Computed values

MnAl12 [Im-3], at 10 GPa
functional: DFT-PBEsol
atomic volume: 14.4 Å^3/atom

La4NbAs2Te [P2/m]
functional: DFT (r2SCAN)
ΔH_f: -0.92 eV atom⁻¹

Ni₅AgIn₉ [P31m]
functional: AM05
remark: doubtful: it includes the strain energy of another functional's geometry
ΔH_f: -0.09 eV atom⁻¹

Cd₃Hg₂SSe₄ [R3m], uniaxial [0001] strain of +1%
functional: DFT-PBEsol
atomic volume: 27.9 Å^3/atom

In3Y4BN8 [P3m1], at 10 GPa
functional: DFT (r2SCAN)
electron effective mass m*: 0.16 m0

Mn₅Au₇ [C2/m]
functional: MACE-MPA-0 (machine-learned potential)
modulus of rigidity (Hill average): 35.19 GPa
VRH Young's modulus: 95.44 GPa
Poisson's ratio (Hill): 0.356
longitudinal wave velocity of the polycrystalline aggregate: 3.409 km s⁻¹
v_t (polycrystal): 1.611 km s⁻¹
Debye temperature derived from elastic moduli: 210.4 K

ordered SrSn₀.₇₅Si₀.₂₅ [Pmm2], uniaxial [001] strain of +3%
functional: MACE-MPA-0 (machine-learned potential)
strain energy: 5.562 meV atom⁻¹
uniaxial normal stress (compression negative): 1.736 GPa

Ag6CdAl [P4/mmm]
functional: DFT-PBEsol
D(E) averaged from about 0.2 eV below to about 0.2 eV above E_F: 0.302 states/eV per atom